DFT results

PBEsol gives Ru at the Al position (Ru_Al) in CuAl in C2/m (Al sublattice 4i, first neighbor Cu, first-neighbor distance 2.50 Å, cell choice β = 125°) (remark: not checked against measurements) an E_f − E_f,min for Ru sites, Cu-rich limit bounded by zero native defect formation energy of 2.38 eV, an E_f − E_f,min for Ru sites, Al-rich limit bounded by zero native defect formation energy of 3.31 eV and a formation energy relative to the most stable Ru site, at the midpoint of the chemical potential range of 2.85 eV.

PBEsol on HSE06 geometries gives the Hf vacancy (V_Hf) in o-HfO2 in Pca21 (charge -1, spin 1/2, about C1 symmetry, nucleus: Hf with 7 O at 2.08 to 2.29 Å, 2.97 Å from the atom with the most spin) (remark: the state is in doubt; the electron may be partly the host's own) a Voronoi spin population of the atom of 0.010 electrons.

ωB97M-V//ωB97X-D3(BJ) predicts that gaseous TeF5 (name: tellurium pentafluoride) has an EA (adiabatic) of 5.28 eV.

LDA gives tetragonal (P42/nmc) HfO2 with Ti on 12.5% of the cation sites (clamped to the polar phase's (111) plane at -2% biaxial strain, in its own lowest orientation, one quasi-random Hf28Ti4O64 cell) (remark: not checked against measurements; the tetragonal cell is distorted, and is tetragonal only on average) a tr(ε∞)/3 of 5.39.